Calculated properties

Mg10Mn2V3O15 (No. 8) by r²SCAN+U → bulk modulus K 168 GPa
ZnGaAlAs2Se (No. 156) by HSE06 hybrid DFT → cell volume per atom 23.1 A^3/atom
U2FeIr3 (No. 194) by r2SCAN meta-GGA → maximum local magnetic moment 3.07 μ_B, magnetization 0.12 T, magnitude of the spin polarization at the Fermi level 57 %, energetic preference for ferromagnetism over the lowest-lying alternative ordering -64 meV per magnetic atom
CuFeRh4O8 (No. 216) by HSE06 hybrid DFT → heat of formation -1.01 eV per atom